Simulation summary

crystal; system; functional; remark; result
otherwise H-covered Si(001)-2×1; "band of the twist of SiH2 bonded to two Si (one mode per cell) at the reacting site before the step Cl* + H* → HCl(g) (with one atom from each of two neighbouring top atoms that aren't dimerised (SiH-Cl and SiH-H); each site atom also has an outer H), 2.4 nm² cell"; DFT-PBEsol; -; harmonic vibrational frequency 577 cm⁻¹
alpha-GaN; fluorine replacing nitrogen adjacent to boron replacing gallium (F_N–B_Ga), charge +2, Cs symmetry, local vibrational mode: the 9th highest of 9, in a phonon gap; DFT-r2SCAN; its lab check passed, but had no case like this; "harmonic frequency 413 cm⁻¹; mode wavenumber in the harmonic approximation (defect B as B-10 rather than B-11) 416 cm⁻¹"